First-principles data

Ni (Fm-3m), (111) surface, 12.0 Å film | PBEsol | mean NN distance 2.433 angstrom | slab thickness d between the centres of the outermost atoms 9.941 angstrom | minimum interatomic distance 2.426 angstrom
(0 0 1)-oriented In<sub>3</sub>Mg<sub>4</sub> surface (Immm), 11.1 Å thick layer | r2SCAN | mean NN distance 3.090 angstrom | slab thickness d between the centres of the outermost atoms 9.338 angstrom | minimum interatomic distance 3.067 angstrom
CuRh<sub>2</sub>W, (100) slab, ~8 Å thick ({110} of the parent tetragonal lattice), outermost Cu replaced by Co | PBEsol | mean NN distance 2.514 angstrom | thickness excluding van der Waals radii 5.827 angstrom | separation between a replacement atom and the closest atom in the rest of the thin film 2.482 angstrom
(0 1 0)-oriented ordered BaSn<sub>0.5</sub>Ge<sub>0.5</sub> surface (Amm2), 5.2 Å thick layer | r2SCAN | mean NN distance 3.062 angstrom | slab thickness d between the centres of the outermost atoms 4.367 angstrom | minimum interatomic distance 2.821 angstrom
(10-10)-oriented PtSc<sub>6</sub>Te<sub>2</sub> surface (P-62m), 6.7 Å thick layer | r2SCAN | mean NN distance 2.803 angstrom | slab thickness d between the centres of the outermost atoms 4.737 angstrom | minimum interatomic distance 2.622 angstrom
(1 1 0)-oriented Cl<sub>3</sub>CrRb surface (C2/c), 12.0 Å thick layer | HSE06 (remark: not the ground state) | mean NN distance 2.578 angstrom | slab thickness d between the centres of the outermost atoms 10.62 angstrom | minimum interatomic distance 2.378 angstrom
(0 1 0)-oriented ordered In<sub>0.25</sub>Al<sub>0.75</sub>P<sub>0.75</sub>As<sub>0.25</sub> surface (Cm), 6.0 Å thick layer | HSE06 | mean NN distance 2.372 angstrom | slab thickness d between the centres of the outermost atoms 4.494 angstrom | minimum interatomic distance 2.313 angstrom
(1 1 0)-oriented IrO<sub>4</sub>Ti surface (I4<sub>1</sub>md), 9.3 Å thick layer | r2SCAN | mean NN distance 1.861 angstrom | slab thickness d between the centres of the outermost atoms 8.993 angstrom | minimum interatomic distance 1.790 angstrom